Computed values

| Compound | Space group | Case | Method | E$_m$ (Cu_i, lowest-barrier path) [eV] |
|---|---|---|---|---|
| In$_3$SiCN$_3$ | Pm, monoclinic | ion: Cu, by: interstitial, directions: 1 | r2SCAN (on a learned potential's structures, which DFT didn't relax again where its forces were small, with any size correction from that potential's own relaxations) | 0.769 |
| BiMnVO5 | P-1 | - | r2SCAN+U (on a learned potential's structures, which DFT didn't relax again where its forces were small, with any size correction from that potential's own relaxations) | 0.434 |
| calcium ferrite-type CaAl$_2$O$_4$ | - | - | r2SCAN (on a learned potential's structures, which DFT didn't relax again where its forces were small, with any size correction from that potential's own relaxations) | 0.265 |
| PtCa$_4$O$_6$ | R$\bar{3}$c, rhombohedral | - | r2SCAN (on a learned potential's structures, which DFT didn't relax again where its forces were small, with any size correction from that potential's own relaxations) | 0.575 |
| Ca3In2O6 | Pmc21 | - | r2SCAN (on a learned potential's structures, which DFT didn't relax again where its forces were small, with any size correction from that potential's own relaxations) | 1.396 |
| Gd$_4$N$_2$S$_3$ | C2/m, monoclinic | - | r2SCAN (on a learned potential's structures, which DFT didn't relax again where its forces were small, with any size correction from that potential's own relaxations) | 1.092 |
| SrSiO3 | P-1 | - | r2SCAN (on a learned potential's structures, which DFT didn't relax again where its forces were small, with any size correction from that potential's own relaxations) | 0.782 |
| VPaO$_5$ | Pbcm, orthorhombic | ion: Cu, by: interstitial, directions: 1 | r2SCAN (on a learned potential's structures, which DFT didn't relax again where its forces were small, with any size correction from that potential's own relaxations) | 0.952 |
| Cd$_2$HgO$_3$ | C2/m, monoclinic | ion: Cu, by: interstitial, directions: 1 | r2SCAN (on a learned potential's structures, which DFT didn't relax again where its forces were small, with any size correction from that potential's own relaxations) | 0.756 |
| V4O9 | Pnma | - | r2SCAN+U (on a learned potential's structures, which DFT didn't relax again where its forces were small, with any size correction from that potential's own relaxations) | 0.319 |
| PbBiVO5 | P-1 | - | r2SCAN (on a learned potential's structures, which DFT didn't relax again where its forces were small, with any size correction from that potential's own relaxations) | 0.504 |
| orthorhombic Ba2SiO4 | Pnma | - | r2SCAN (on a learned potential's structures, which DFT didn't relax again where its forces were small, with any size correction from that potential's own relaxations) | 0.845 |